DFT results

formula; case; theory; remark; result
hydroxylated α-Al2O3(0001), with 15.3 bridging OH per nm²; "N atom (in a molecule with no bond to the surface; bonded to 2 C and Si; accepting an H bond from O; one of 3 alike) of intact adsorbed SiH(NMe2)3, coverage 0.73 per nm²"; r2SCAN ΔSCF on r2SCAN+rVV10 geometries; not checked against measurements; "chemical shift ΔEb of the N 1s core level relative to N with 2 C and one Si as bonded neighbours in an isolated HSi(NMe2)3 molecule -0.96 eV; initial-state shift ΔE_init(N 1s) relative to N bonded to 2 C and Si in a free SiH(NMe2)3 molecule -0.14 eV; screening contribution to the N 1s binding-energy shift relative to N bonded to 2 C and Si in tris(dimethylamino)silane vapour -0.82 eV"
clean Mo(110); "N atom (in C10H24N3W; bonded to C and W, and to 2 Mo of the surface) of reacted W(NtBu)2(NMe2)2 (split into C10H24N3W (on Mo) and C2H6N (on Mo)), coverage 0.65 per nm²"; RPBE ΔSCF on r2SCAN+rVV10 geometries; "not checked against measurements; other products may be lower"; core-level N 1s binding-energy shift (relative to N bonded to C and W in gaseous W(NtBu)2(NMe2)2, after adding the adsorbate-free surface's work function) 0.17 eV
α-cristobalite SiO2(101) with 4.9 single silanols per nm²; "N atom (in a molecule with no bond to the surface; bonded to 2 C and Ta; one of 5 alike) of intact adsorbed Ta(NMe2)5, coverage 0.61 per nm²"; HSE06 ΔSCF on r2SCAN+rVV10 geometries; "not checked against measurements; at best metastable, as a reacted form is lower"; nitrogen 1s core-level binding-energy shift relative to N bonded to 2 C and Ta in gaseous Ta[N(CH3)2]5, mean of 5 atoms of this kind -0.02 eV
bare monoclinic-phase HfO2 (-111) substrate; "N atom (in C2H6N; bonded to 2 C, and to Hf of the surface) of the adsorbed product of the step HfCp(NMe2)3 → Hf(C5H5)(NMe2)2* + NMe2*, coverage 0.76 per nm²"; r2SCAN ΔSCF on r2SCAN+rVV10 geometries; "not checked against measurements; the product may have lower forms"; "N 1s CLS referenced to N bonded to 2 C and Hf in free CpHf(NMe2)3, average of 3 like atoms -0.75 eV; initial-state part of the N 1s shift relative to N bonded to 2 C and Hf in gaseous HfCp(NMe2)3, a mean over 3 such atoms 0.28 eV; screening contribution to the N 1s binding-energy shift relative to N bonded to 2 C and Hf in cyclopentadienyltris(dimethylamido)hafnium vapour, averaged over 3 such atoms -1.03 eV"